Calculated properties

1. N* on EtCp-precovered Rh(111) (1.9 EtCp/nm²), 1.57 nm² cell: rev-vdW-DF2 (remark: this method missed its lab check on clean surfaces; the clean surface's cell may differ in width) change in adsorption energy relative to the clean surface (positive = weaker binding) 0.05 eV
2. gaseous Hf(NMe2)3(OMe), name: tris(dimethylamido)(methoxo)hafnium: binary-encounter-Bethe (BEB) theory on G0W0 levels//ωB97X-D3(BJ) (remark: not checked against measurements) ionization rate constant Kiz for Maxwellian electrons at Te = 2 eV 1.5e-15 m³/s, ionization rate constant Kiz for Maxwellian electrons at Te = 3 eV 9.6e-15 m³/s, ionization rate constant Kiz for Maxwellian electrons at Te = 5 eV 5.5e-14 m³/s, ionization rate constant Kiz for Maxwellian electrons at Te = 10 eV 2.6e-13 m³/s
3. GaAs(100)-(2×2), ending in As-S pairs, recoil ejection of S from the surface, kick along the outward normal to the S atom, which has 2 S-Ga and 1 S-As bonds to the surface and lies 0.35 Å below the highest atom, 1.28 nm² cell at 0 K, one trajectory after a recoil of 7.263 eV: r2SCAN molecular dynamics height of the S atom above its initial position at 8.2 fs 0.53 Å, height of the S atom above its initial position at 17.11 fs 1.07 Å, height of the S atom above its initial position at 25.59 fs 1.51 Å, height of the S atom above its initial position at 37.97 fs 2.03 Å, height of the S atom above its initial position at 53.56 fs 2.54 Å, height of the S atom above its initial position at 71.24 fs 3.02 Å
4. amorphous SiO2 with 4.1 OH/nm², band of the O-H stretch of OH bonded to Hf (the higher in wavenumber of 2 such; one mode per cell) at the reacting site after the step O-H* + O-Hf(OH)3* → (O)2Hf(OH)2* + H2O (earlier: HfCl4 binds at O-H and loses Cl as HCl, then H2O replaces the grafted group's Cl with OH, releasing HCl (three times)), 1.5 nm² cell: PBEsol (remark: not checked against measurements; one small patch, and a learned potential made the glass; the product may have lower forms) IR intensity per cell with the field normal to the surface 200 km/mol
5. gallium nitride, point defect O_i, charge -2, C3v symmetry: r2SCAN mean O–Ga distance (defect O to 3 Ga neighbours) 1.895 Å, total spin magnetic moment 0 Bohr magnetons
6. a parallel bilayer of CdI2-type ZnCl2 on PtS2 with its upper layer shifted 5/12 of the cell's long diagonal from AbC CaB stacking, sites lettered from the bottom, anions in capitals, strained to a common lattice, AbC AbC is at 1/3: r2SCAN+rVV10 (remark: not checked against measurements) E_rel (reference: AbC AbC stacking) 6.96 meV per unit cell, spacing of the atomic planes bounding the van der Waals gap 3.156 Å, dipole potential step (upper vacuum relative to lower vacuum) 163.1 mV
7. copper [Fm-3m], ordered alloy with La substituting for 1 of 16 Cu atoms, neutral Cu15La cell of symmetry Im-3m, in tension along [110], other stresses relaxed: RPBE (remark: not checked against measurements; so low a stress is rough, and there may be a later peak; earlier instabilities weren't tested; the crystal gives way abruptly) ideal tensile strength σ_ideal at the first Cauchy stress maximum 1.41 GPa, engineering tensile strain at peak stress 4.4 %
8. amorphous HfAl2O5, one Ar atom, at one cell's lowest site, centred 0.74 Å from the nearest atom of the undisturbed glass, closest contact Ar to O 2.59 Å, at rest: r2SCAN+rVV10 (remark: a learned potential made the glass; bonds of the glass change; counted from a lower form of the glass) guest harm. vib. freq. (highest, glass fixed) 240 cm^-1, 2nd highest harmonic vibrational wavenumber of the guest in the rigid glass 180 cm^-1, guest harm. vib. freq. (3rd highest, glass fixed) 170 cm^-1
9. amorphous InGaZnO4 with 6.9 OH/nm², band of the antisymmetric deformation of CH3 bonded to Al (4 modes per cell) at the reacting site after the step O-H* + AlMe3 → O-AlMe2* + CH4, 1.2 nm² cell: rev-vdW-DF2 (remark: not checked against measurements; one small patch, and a learned potential made the glass; the product may have lower forms) IR intensity per cell with the field normal to the surface 2.4 km/mol
10. step in which adsorbed CHC(O)CHC(O)O and adsorbed O react to give adsorbed CC(O)CHC(O)O and adsorbed OH on Pt(111): harmonic transition-state theory on optB88-vdW//rev-vdW-DF2 (remark: the same calculation in rev-vdW-DF2 missed its lab check on barriers) log10 of the forward rate constant in s⁻¹ at 200 °C, per site at unit coverages -1.5, log10 of the forward rate constant in s⁻¹ at 300 °C, per site at unit coverages 1.1, log10 of the forward rate constant in s⁻¹ at 400 °C, per site at unit coverages 2.9, common logarithm of the rate constant of the back reaction in s⁻¹ per site, at 300 °C and unit coverages 1.7
11. third intermediate in the aqueous cleavage of the Si-N bond of SiF3-NHSiH3 (a cluster model of silicon nitride) by F⁻, 4 further explicit waters, etchant at 1 mol/L, associative path; at this point: adduct: ωB97M-V/SMD//B3LYP-D4 WBI of the Si–N bond to the leaving group 0.41, IAO net charge q(Si) of the central atom 1.96 e, net atomic charge of the leaving N from IAO population analysis -0.94 e, Wiberg bond index of the newly formed Si–O bond 0.57
12. amorphous Si2N2O with 1.7 NH2, 3.4 OH and 3.4 NH per nm², after adsorbing 6.8 HF per nm², 1.18 nm² cell: r2SCAN+rVV10 (remark: a rebuilt layer, which a real surface needn't reach; one patch of a glass that a learned potential made; the starting surface has a lower form) ⟨q_Bader⟩ before modification, surface N sites taking up 1 added H -2.40 e, mean Bader charge of surface N bonded to 1 added H, after modification -2.02 e, ⟨d(N–Si)⟩ of the intact back bonds before modification for surface N bonded to 1 of the added H atoms 1.728 Å, average backbond length to Si after the modification for surface N bound to 1 of the added H (intact backbonds only) 1.701 Å
13. ferroelectric LiTaO3 [R3c], interstitial Cu: r2SCAN with HSE06 band edges (remark: a lower state may be missing; the guest may have taken a host atom's site) ZPL energy for hole capture by the +1 charge state 2.85 eV, relaxation energy for hole capture in charge state +1 1.12 eV, average vibrational quantum for hole capture by a center of charge +1 49 meV, lower bound on the Huang–Rhys factor S for hole capture in charge state +1 23.1, classical activation energy for non-radiative capture of a hole by the defect with charge +1 0.66 eV, full width at half maximum of the emission band at 300 K for hole capture at charge +1 0.64 eV
14. 4H-SiC [P63mc], C on Si's site next to Mg on Si's site, on the hexagonal site of Si and the quasi-cubic site of Si, net spin 2 μB at charge 0 and 1 μB at charge -1, in a metastable form at charge -1: DD-r2SCAN (remark: the spin is unsure; such values missed their lab check) Franck–Condon shift dFC in charge state 0, from the geometry of charge state -1 0.34 eV, S (q = 0, from the q = -1 geometry) 4.9, effective vibrational energy ħΩ of the charge 0 state along the 0/-1 configuration coordinate 60 meV, Franck–Condon shift dFC in charge state -1, from the geometry of charge state 0 0.42 eV, S (q = -1, from the q = 0 geometry) 5.7, effective vibrational energy ħΩ of the charge -1 state along the 0/-1 configuration coordinate 68 meV
15. Mo(110) with no preadsorbed species, band of the antisymmetric C-H stretch of CH3 bonded to O (2 modes per cell) at the reacting site before the step OMe* + H* → MeOH (earlier: MeOH dissociates at a bond to H), 1.1 nm² cell: r2SCAN+rVV10 avg. bond length (stretching bonds) 1.093 Å, Cartesian interatomic force constant along the bond 30.0 eV/Å²
16. non-crystalline In–Ga–Zn oxide with [In]:[Ga]:[Zn] = 3:2:1, O atom (bonded to 1 Ga and 3 Zn; 3.01 Å from the defect) at an O vacancy with one H 2.4 Å away (charge -1; as H on metal; the missing O was bonded to 1 In, 1 Ga and 2 Zn; the metals nearest to the vacant site are In at 1.7 Å, In at 1.9 Å, Ga at 2.5 Å, In at 2.5 Å and In at 3.4 Å): r2SCAN (remark: not checked against measurements; a learned potential made the glass; it may ionize in a larger cell; metals trap two of the electrons, and in HSE06 such forms are almost never as stable as charge +1; without the cell's charged background, about 0.2 eV higher per unit of positive charge; with the core hole its sign may differ) initial-state chemical shift of the O 1s binding energy from its mean in the defect-free film 0.25 eV, ΔEB(O 1s, initial state) with respect to the same site in the defect-free cell 0.26 eV
17. amorphous Ga-Zn oxide (Ga:Zn = 1:2), O atom (bonded to 2 Ga and 1 Zn; 3.10 Å from the defect) at an O vacancy (charge 0; the missing O was bonded to 3 Ga and 1 Zn; nearest metals Ga at 1.6 Å, Ga at 1.7 Å, Ga at 2.1 Å, Zn at 2.4 Å and Ga at 3.1 Å): LAK on r2SCAN geometries (remark: such values missed their lab check; a learned potential made the glass) NQCC C_Q for ¹⁷O 4.39 MHz
18. H3PO4 + Cd(OH)(TeH)(H2O)2 → P(O)(OH)2(OCd(OH)(H2O)2) + TeH2 in water, undissociated molecules at 1 mol/L in pure water, no explicit solvent: LC-ωPBE-D3(BJ)/SMD//B3LYP-D4 (remark: checked against only a few measurements) Gibbs free energy of reaction at 25 °C 16.8 kJ mol⁻¹
19. indium phosphide, point defect Ru_In, net spin 0 μB at charge +1 and 1 μB at charge 0: r2SCAN ΔQ (+1/0) 2.33 amu^½ Å, maximum atomic displacement between charge states +1 and 0 0.12 Å
20. germanium, point defect Co_Ge, at the measured lattice, charge -1, spin 1, about C3v symmetry, nucleus: Ge with 4 Ge at 2.44 to 2.46 Å, 3.98 Å from the atom with the most spin, mean of 6 alike: PBEsol on HSE06 geometries (remark: a mean over unlike nuclei or directions; sensitive to the k-mesh; the isotropic part lacks core polarization) ⁷³Ge isotropic HF parameter a -7.90 MHz, ⁷³Ge axial hyperfine parameter b (defined by A∥ = a + 2b) -0.50 MHz
21. Zn4SeS3 [P-43m], C on Se's site, an ordered alloy, in the growth that favours it most, with chemical potentials relative to the elements of 0 eV for C and -1.7 eV for Se: r2SCAN with HSE06 band edges (remark: not checked against measurements) defect formation energy at the valence band maximum (q = +3) 3.35 eV, defect formation energy at the valence band maximum (q = +2) 3.64 eV, defect formation energy at the valence band maximum (q = 0) 4.40 eV, defect formation energy at the valence band maximum (q = -1) 5.23 eV, defect formation energy at the valence band maximum (q = -2) 7.02 eV, defect formation energy at mid-gap 3.71 eV
22. monoclinic gallium oxide, point defect Au_Ga, charge -1, spin 1/2, on the Ga site with 6 O at a mean 2.00 Å, about C1 symmetry, nucleus: O with 3 Ga at 1.85 to 2.08 Å and 1 Au at 2.17 Å, 2.17 Å from the atom with the most spin: DD-PBE0 on HSE06 geometries isotropic hyperfine parameter a for ¹⁷O -63.3 MHz, A_dip(¹⁷O) (A∥ = A_iso + 2A_dip) -17.7 MHz, nuclear quadrupole coupling constant of ¹⁷O -1.95 MHz, Voronoi spin population of the atom 0.103 electrons
23. reactant complex of the gas-phase oxidative addition Rh(C2H4)Cp + SiHCl3 → RhH(SiCl3)(C2H4)Cp, singlet: r2SCAN-D4//ωB97X-D3(BJ) (remark: not checked against measurements) enthalpy minus the summed enthalpies of the isolated reactants, all at 298 K -60.8 kJ mol⁻¹
24. chlorine loss from adsorbed SiCl3CH3 (SiCl3CH3* → SiCl2CH3* + Cl*) on the Ni/Si-terminated NiSi(010) slab with bulk axes b < a < c: rev-vdW-DF2 dTS(Si-Cl), breaking bond 2.33 Å, ν‡ (magnitude of the imaginary frequency, fixed slab) 123 cm^-1, net QTAIM charge on the adsorbate in the transition state -0.35 e, change in forward activation energy on including zero-point energy -0.03 eV
25. aluminum nitride, point defect Hf_Al, charge 0, spin 1/2, about Cs symmetry: DD-PBE0 on HSE06 geometries spin population summed over all Al atoms 0.35 electrons, spin population summed over all Hf atoms 0.33 electrons, spin population summed over all N atoms 0.32 electrons
26. the aqueous cleavage of the Ge-O bond of Ge(OH)3-OSiH3 (a cluster model of SiGe's oxide) by H3PO4, 6 further explicit waters, etchant at 1 mol/L, an alternative to the lowest path found, associative path: ωB97M-V/C-PCM//B3LYP-D4 (remark: this method missed its lab check) activation free energy at 25 °C (largest rise from the reactants or any earlier minimum) 63.1 kJ mol⁻¹
27. aqueous cleavage of the Si-O bond of Si(CH3)2-O in the ring Si(CH3)2O(SiH2O) (a cluster model of a low-k organosilicate) by HF with H3O⁺, 3 further explicit waters, etchant at 1 mol/L, its parts already together, an alternative to the lowest path found, direct path with no adduct: r2SCAN-D4/SMD//B3LYP-D4 (remark: this method missed its lab check) activation free energy at 25 °C (largest rise from the reactants or any earlier minimum) 42.3 kJ mol⁻¹
28. α-AlF3(01-12) at its sixfold site, reaction Al* + 3 F* + 3 SiI4(g) → Al vacancy + AlI3(g) + 3 SiFI3(g) at a top Al atom (originally bonded to 6 F), 1.92 nm² cell: ωB97M-V//r2SCAN+rVV10 (remark: r2SCAN+rVV10 missed its lab check on which materials etch) overall reaction energy per removed atom 4.77 eV
29. non-crystalline In–Ga–Zn oxide with [In]:[Ga]:[Zn] = 2:1:1, O atom (of those within 4 Å) whose 1s level changes most at an O vacancy (charge 0): r2SCAN with half a core hole (remark: such values missed their lab check; a learned potential made the glass; some sites may ionize in a larger cell; some sites include a lasting rearrangement of the glass) O K-edge NEXAFS centroid shift scatter (1σ, N = 33 sites) 0.22 eV, average shift in the center of gravity of the O K-edge absorption relative to the same atom without the defect (4 sites with 2 In and 1 Ga nearest neighbors) 0.08 eV, site-matched ΔEc of the O K edge relative to the pristine host, averaged over 6 sites bonded to 2 In, 1 Ga and 1 Zn -0.21 eV, average defect-induced shift in the spectral centroid of the O K edge, same atom with and without the defect, for the 3 absorbing sites bonded to 3 In -0.07 eV, average shift in the center of gravity of the O K-edge absorption relative to the same atom without the defect (3 sites with 3 In and 1 Zn nearest neighbors) -0.33 eV
30. polar orthorhombic (Pca21) HfO2 with Y on 12.5% of the cation sites and W on 6.25% of the cation sites, stress-free, one quasi-random Hf26Y4W2O64 cell, uniform polarization reversal with the polar and spacer layers swapping roles: LDA (remark: not checked against measurements) total energy change on polarization reversal with the dopant configuration frozen 4.7 meV per formula unit, Psp (half the switching charge along c) 53.6 μC cm⁻²
31. monoclinic zirconia [P21/c], C_O–Ga_Zr, charge +1, at a 3-fold site of O, C1 symmetry, local vibrational mode: the 2nd highest of 2, an asymmetric O-C-O stretch: PBEsol at r2SCAN's lattice (remark: its lab check passed, but had no case like this; the structure may be metastable in r2SCAN) harmonic vibrational wavenumber 906 cm^-1
32. gaseous GaBr3(thf), name: tribromo(tetrahydrofuran)gallium: G0W0@ωB97X-D3(BJ)//ωB97X-D3(BJ) (remark: not checked against measurements) binding energy of occupied level 8, counted from the highest, with levels of like energy grouped 13.3 eV, binding energy of occupied level 9, counted from the highest, with levels of like energy grouped 13.4 eV, binding energy of occupied level 10, counted from the highest, with levels of like energy grouped 13.8 eV, binding energy of occupied level 11, counted from the highest, with levels of like energy grouped 15.0 eV, binding energy of occupied level 12, counted from the highest, with levels of like energy grouped 15.5 eV, binding energy of occupied level 13, counted from the highest, with levels of like energy grouped 16.2 eV